Q: What does AM05 give for neutral antisite cobalt on the silicon sublattice (Co(Si)) in ThCr2Si2-type Co2LaSi2 (25-atom cell, from the pure elements) (remark: doubtful: it includes the strain energy of another functional's geometry)?
A: The formation enthalpy is 2.50 eV.

Task: estimate the r²SCAN+rVV10 result for In2Ni2Ca (P-1).
Answer: average volume per atom 19.7 Å³/atom

Q: What does rMS-RPBEl give for As14In2Te19 (P1) (middle pair) (remark: doubtful: it includes the strain energy of another functional's geometry)?
A: The energy of the pair relative to the two isolated defects is -0.254 eV.

Task: estimate the MS0 result for Al5Cu4Co (C2/m).
Answer: computed E_gap 0.00 eV

Task: estimate the HSE06 result for the (100) surface plane of Cd5STe4 (Imm2) (9.0 Å film).
Answer: surface energy per unit area 0.23 J/m²

Task: estimate the r²SCANh result for a neutral Li interstitial in TiHf2NbO8 (Cmmm) (24-atom cell).
Answer: computed largest gap near E_F 2.568 eV, computed HOMO-LUMO energy gap ΔE_HL 0.000 eV, M_tot per cell 3 μB and largest on-site spin moment 0.576 μB

Q: What does PBEsol give for scandium at the titanium position (Sc(Ti)) in Mo2VTiO6 (R3) (1 in 4) (remark: doubtful)?
A: The energy of substitution is -0.87 eV.

Task: estimate the r²SCAN result for a slab cut parallel to the (010) plane of AgNiSe3 (about 12 Å thick (on the ordered crystal's own axes), with S for the outermost Se).
Answer: magnetic moment 0.10 μB per atom

Q: What does PBEsol give for Ga3In3Pt2Zr8 (I4/mmm)?
A: The formation energy per atom is -0.58 eV per atom.

Task: estimate the r²SCAN result for the (11-20) surface plane of W2Zr2C3 (R-3m) (7.8 Å film) (remark: doubtful: the cells may differ in a second way, such as a distortion that only some of them made, so their differences needn't come from the stated change).
Answer: work function 3.37 eV

Task: estimate the r²SCAN result for BeNaP (P6_3/mmc).
Answer: computed minimum direct band gap 2.278 eV

Q: What does HSE06 give for the neutral hafnium self-interstitial (Hf(i)) in Hf2CSn (R-3m) (28-atom cell)?
A: The electronic DOS in a window of about ±0.4 eV centered on the Fermi energy is 0.357 states/eV per atom.

Q: What does optB88-vdW give for iron at the cobalt position (Fe(Co)) in CoRh2LaB (P2/m) (1 in 6)?
A: The electronic DOS in a window of about ±0.4 eV centered on the Fermi energy is 0.648 states/eV per atom, the spin polarization P close to the Fermi level is -49.06 %, the M_tot per cell is 5.416 μB and the largest on-site spin moment is 2.032 μB.

Q: What does rev-vdW-DF2 give for In7Pd3 (Im-3m)?
A: The electronic DOS in a window of about ±0.4 eV centered on the Fermi energy is 0.232 states/eV per atom.

Q: What does r²SCAN+D3(BJ) give for a neutral oxygen interstitial (O(i)) in ZrCuScSe4 (Imma) (28-atom cell, from the pure elements) (remark: doubtful: it includes the strain energy of another functional's geometry)?
A: The formation enthalpy is -1.29 eV.

Task: estimate the r²SCAN result for Li substituting for Sn in rock-salt SnSe (Fm-3m) (1 in 16).
Answer: lattice parameter along the a axis 5.976 Å, mean dopant-site bond length (CN = 6) 2.939 Å and atomic volume change ΔΩ/Ω_0 -1.181 %

Q: What does HSE03 give for Fe substituting for V in Mg2VRh5B2 (P4/mbm) (1 in 4)?
A: The electronic DOS in a window of about ±0.4 eV centered on the Fermi energy is 0.221 states/eV per atom, the spin polarization P close to the Fermi level is 16.84 %, the M_tot per cell is 5.878 μB and the largest on-site spin moment is 3.696 μB.

Task: estimate the PBEsol result for WTa4C5 (I4/mmm).
Answer: bulk modulus 354 GPa

Task: estimate the HSE06 result for tungsten at the molybdenum position (W(Mo)) in Chevrel-phase Mo6SrSe8 (1 in 12) (remark: doubtful: the cells may differ in a second way, such as a distortion that only some of them made, so their differences needn't come from the stated change).
Answer: electronic DOS in a window of about ±0.4 eV centered on the Fermi energy 0.278 states/eV per atom

Task: estimate the PBEsol result for Ga2NiFe4 (R-3m).
Answer: electronic DOS in a window of about ±0.4 eV centered on the Fermi energy 0.555 states/eV per atom, spin polarization P close to the Fermi level 4.16 % and largest on-site spin moment 2.209 μB

Task: estimate the SOGGA result for Ga6NiLa2 (Fm-3m).
Answer: computed E_gap 0.00 eV

Task: estimate the HSE06 result for the (10-10) surface of Pt5Al (P-62m) (4.1 Å film) (remark: doubtful: it includes the strain energy of another functional's geometry).
Answer: surface energy per unit area 2.10 J/m²

Q: What does r²SCAN give for neutral antisite selenium on the tin sublattice (Se(Sn)) (next to 4 Se and 2 Te) in Sn3TeSe3 (P2_1/m) (28-atom cell)?
A: The electronic DOS in a window of about ±0.4 eV centered on the Fermi energy is 0.374 states/eV per atom.

Task: estimate the HSE03 result for phosphorus at the oxygen position (P(O)) in Rh2CuO4 (Fd-3m) (1 in 16).
Answer: M_tot per cell 3 μB and largest on-site spin moment 0.703 μB

Q: What does HSE06 give for hafnium at the lanthanum position (Hf(La)) in Al4La (Immm) (1 in 5)?
A: The energy of substitution is 2.83 eV.

Q: What does r²SCAN give for the (110) surface plane of PbSr4S5 (I4/m) (6.7 Å film)?
A: The electron affinity is 1.48 eV.

Task: estimate the rev-vdW-DF2 result for a neutral missing palladium atom (v(Pd)) (site 1 of 3) in SnPd5 (Cmmm) (36-atom cell).
Answer: electronic DOS in a window of about ±0.4 eV centered on the Fermi energy 0.730 states/eV per atom

Q: What does AM05 give for the (11-20) surface plane of ZnLaAsN (R3m) (5.9 Å film) (remark: doubtful: it includes the strain energy of another functional's geometry)?
A: The surface energy per unit area is 0.86 J/m².

Task: estimate the r²SCAN result for the (010) surface plane of Cu3SbTe4 (Pmn2_1) (14.6 Å film).
Answer: electronic DOS in a window of about ±0.2 eV centered on the Fermi energy 0.522 states/eV per atom

Task: estimate the vdW-DF result for Cd substituting for Al in AlVO4 (F-43m) (1 in 8).
Answer: M_tot per cell 1 μB and largest on-site spin moment 0.093 μB

Q: What does PBEsol give for the (100) surface plane of SnRhSr (P4/nmm) (9.0 Å film)?
A: The computed E_gap is 0.00 eV.

Q: What does HISS give for a neutral Zr vacancy (site 3 of 4) in ScZr9In2 (P4/mmm) (24-atom cell)?
A: The electronic DOS in a window of about ±0.4 eV centered on the Fermi energy is 0.790 states/eV per atom.